DFT results

GGA-PBE gives the (010) surface of TiWAl4 (Amm2) (7.7 Å film) a DOS near EF (about ±0.2 eV) of 0.734 states/eV per atom.
GGA-PBE predicts that the (10-10) surface of PtTe2 (P-3m1) (14.0 Å film) has a DOS near EF (about ±0.2 eV) of 0.396 states/eV per atom.
PBE+D4 predicts that the (11-20) surface plane of AlInCTe (R3m) (5.3 Å thick layer) has a DOS near EF (about ±0.2 eV) of 0.604 states/eV per atom.
GGA-PBE gives the (010) surface of ZrTiSi2 (Pmc21) (5.1 Å film) a DOS near EF (about ±0.2 eV) of 1.139 states/eV per atom.
r²SCAN gives the (100) surface plane of Al4Ba (I4/mmm) (11.3 Å thick layer) a DOS near EF (about ±0.2 eV) of 0.381 states/eV per atom.
GGA-PBE gives the (110) surface plane of AlNiReLu (F-43m) (4.4 Å thick layer) a DOS near EF (about ±0.2 eV) of 0.951 states/eV per atom.
DFT-LDA predicts that a sheet of CoI2 (P-3m1) (1-layer) has a DOS near EF (about ±0.2 eV) of 1.724 states/eV per atom, a DOS spin polarization near EF of 12.78 % and a largest single-site spin moment (m_max) of 1.239 Bohr magnetons.
GGA-PBEsol predicts that the (001) surface plane of MoSi2-type Ni2Ta (7.8 Å thick layer) has a DOS near EF (about ±0.2 eV) of 0.877 states/eV per atom.